Calculated properties

Within DFT (r2SCAN), La3TlO [Pm-3m] is found to have a G of 38 GPa and a Young's modulus (Y) of 96 GPa.

hexagonal InHf₄N₃ [No. 194] was studied in DFT (r2SCAN), where its G equals 122 GPa and its Young's modulus (Y) equals 304 GPa.

Within DFT (r2SCAN), orthorhombic NbV₂C [No. 63] is found to have a G of 153 GPa and a Young's modulus (Y) of 383 GPa.

Ni3GeS4 [C2] was studied in DFT (r2SCAN), where its G equals 37 GPa and its Young's modulus (Y) equals 97 GPa.

orthorhombic BiInS₂ [No. 26] was studied in r2SCAN+rVV10, where its G equals 16 GPa and its Young's modulus (Y) equals 42 GPa.

Ti2Ni3Cu3 [Pmm2] was studied in DFT (r2SCAN), where its G equals 70 GPa and its Young's modulus (Y) equals 187 GPa.

Within DFT (r2SCAN), cubic YPd₃S₄ [No. 223] is found to have a G of 29 GPa and a Young's modulus (Y) of 79 GPa.

Within DFT (r2SCAN), monoclinic Hf₃CuSi₃ [No. 12] is found to have a G of 102 GPa and a Young's modulus (Y) of 253 GPa.

Within DFT (r2SCAN), tetragonal NaAg₄Ga₂ [No. 136] is found to have a G of 17 GPa and a Young's modulus (Y) of 48 GPa.

Mg2ScO3 [Immm] was studied in DFT (r2SCAN), where its G equals 118 GPa and its Young's modulus (Y) equals 285 GPa.

Within r2SCAN+U, monoclinic In₂V₂O₇ [No. 12] is found to have a G of 47 GPa and a Young's modulus (Y) of 126 GPa.

Within r2SCAN+rVV10, cubic Ba₄SiP₄ [No. 218] is found to have a G of 23 GPa and a Young's modulus (Y) of 59 GPa.